DFT results

- KTaO3 (1 2 1) surface (Pnma): DFT (r2SCAN) (remark: perhaps lowered by a distortion) surface energy σ 0.24 J/m^2
- ZrPdSb (0 1 3) surface (Pnma): DFT (r2SCAN) surface energy σ 1.23 J/m^2
- CuNb8Mo3O30(O2) (P1), (1 -1 0)-oriented surface: DFT (r2SCAN) (remark: may be polar) surface energy σ 0.58 J/m^2
- scheelite-type SrCrO4 (2 1 3) surface, NM calculation: DFT (r2SCAN) surface energy σ 0.47 J/m^2
- AgCu7Ga8O16 (C2/m), (130) surface: DFT (r2SCAN) surface energy σ 0.97 J/m^2
- La2Cu7Al3 (P2/m), (10-2) surface: DFT (r2SCAN) surface energy σ 1.39 J/m^2
- Sc3SbS (0 0 1) surface (Pnma): r2SCAN+rVV10 surface energy σ 1.32 J/m^2
- ThIr2Si2 (P4/nmm), (001) surface: DFT (r2SCAN) surface energy σ 1.88 J/m^2
- KCuZnTe2 (1 0 5) surface (I-4m2): DFT (r2SCAN) surface energy σ 0.22 J/m^2
- CaAuCd (Pnma), (101) surface: DFT (r2SCAN) surface energy σ 0.81 J/m^2
- Sc3InS6 (C2/c), (010) surface: DFT (r2SCAN) surface energy σ 0.51 J/m^2
- NiIr3 (2 1 3) surface (I4/mmm): DFT (r2SCAN) surface energy σ 2.71 J/m^2
- InGa3(NO2)4(NO3)16 (1 0 0) surface (I-4): r2SCAN+rVV10 surface energy σ 0.23 J/m^2
- LiCuIn4 (2 1 1) surface (I4/mcm): DFT (r2SCAN) surface energy σ 0.54 J/m^2
- Pd3Tl2Se2 (0001) surface (R-3m): DFT (r2SCAN) surface energy σ 0.28 J/m^2
- Pr2Zr3O8Cl2 (1 1 0) surface (Pbcn): DFT (r2SCAN) surface energy σ 0.52 J/m^2
- NdNi2Sn2 (P4/nmm), (100) surface, no spin: DFT (r2SCAN) surface energy σ 1.18 J/m^2
- La2IrPd3Ge4 (1 0 3) surface (P4mm): DFT (r2SCAN) surface energy σ 1.22 J/m^2
- YIrGe2 (1 0 1) surface (Immm): DFT (r2SCAN) surface energy σ 1.47 J/m^2
- Hf4CN3 (01-18) surface (R-3m): r2SCAN+rVV10 surface energy σ 2.04 J/m^2
- KTe2F9 (0 0 1) surface (P-1): r2SCAN+rVV10 surface energy σ 0.25 J/m^2
- Hf4ZrMnSb2 (1 1 0) surface (I4/mcm): DFT (r2SCAN) surface energy σ 1.29 J/m^2
- Nb48BeSi15 (0 0 1) surface (P1): DFT (r2SCAN) surface energy σ 2.52 J/m^2
- Mg3Cu3Ga8 (0 0 1) surface (Immm): DFT (r2SCAN) surface energy σ 0.82 J/m^2
- Hg8Bi (0 1 0) surface (P-1): DFT (r2SCAN) surface energy σ 0.30 J/m^2
- LuY17Bi6O36 (1 2 0) surface (P1): DFT (r2SCAN) (remark: may be polar) surface energy σ 1.12 J/m^2
- Sc6Ir7Ga16 (3 3 1) surface (Fm-3m): DFT (r2SCAN) surface energy σ 1.34 J/m^2
- Hg3TeSe2 (0 1 0) surface (Cc): DFT (r2SCAN) surface energy σ 0.15 J/m^2
- Nb2VC2 (C2/m), (20-1) surface: DFT (r2SCAN) surface energy σ 2.07 J/m^2
- CeMgGa3 (1 1 2) surface (I-4m2): r2SCAN+rVV10 surface energy σ 1.00 J/m^2
- Y2Pt4Ga3 (0 1 0) surface (Cmce): DFT (r2SCAN) surface energy σ 1.32 J/m^2
- La3Ni (0 1 1) surface (Pnma), NM calculation: r2SCAN+rVV10 surface energy σ 0.98 J/m^2